{"compound": "KNaSrSn", "space_group": "F-43m", "method": "PBEsol", "hole mass (harmonic mean over directions) [m_e]": 0.284, "shear modulus (Hill average) [GPa]": 13.36, "Young's modulus (Hill average) [GPa]": 32.82, "elastic constant C11 [GPa]": 33.99, "elastic constant C12 [GPa]": 13.19}
{"compound": "MnScAlS2Se2", "space_group": "P1", "method": "TPSS", "remark": "doubtful", "hole mass (harmonic mean over directions) [m_e]": 1.815}
{"compound": "Ba2CdC3N6", "space_group": "C2/m", "method": "PBEsol", "remark": "doubtful", "hole mass (harmonic mean over directions) [m_e]": 1.177}
{"compound": "Li2GaVO4", "space_group": "I-4", "method": "PBEsol", "remark": "doubtful", "hole mass (harmonic mean over directions) [m_e]": 4.426}
{"compound": "LiCaAs", "space_group": "P4/nmm", "method": "WC", "remark": "doubtful", "hole mass (harmonic mean over directions) [m_e]": 1.179}
{"compound": "Ba2SiS4", "space_group": "P21/m", "method": "PBEsol", "remark": "doubtful", "hole mass (harmonic mean over directions) [m_e]": 0.656}
{"compound": "K2AgPO4", "space_group": "I-42m", "method": "PBEsol+D3(BJ)", "hole mass (harmonic mean over directions) [m_e]": 1.737}
{"compound": "BaAgBiSe3", "space_group": "P21/m", "method": "HISS", "remark": "doubtful", "hole mass (harmonic mean over directions) [m_e]": 0.913}
{"compound": "Na2LiVS2Se2", "space_group": "P2", "method": "r2SCAN", "remark": "doubtful", "hole mass (harmonic mean over directions) [m_e]": 3.048}
{"compound": "ordered ZnSe0.75Te0.25", "space_group": "R3m", "method": "BEEF-vdW", "hole mass (harmonic mean over directions) [m_e]": 0.221, "shear modulus (Hill average) [GPa]": 24.49, "Young's modulus (Hill average) [GPa]": 63.01, "elastic constant C11 [GPa]": 87.00, "elastic constant C12 [GPa]": 32.34}
{"compound": "Ag3TlBi2O6", "space_group": "C2/m", "method": "PBEsol", "hole mass (harmonic mean over directions) [m_e]": 1.563, "highest zone-centre vibration of the computed cell [cm⁻¹]": 541.7}
{"compound": "Ba2Ag5LaSe5S", "space_group": "Cm", "method": "r2SCAN+rVV10", "hole mass (harmonic mean over directions) [m_e]": 0.637}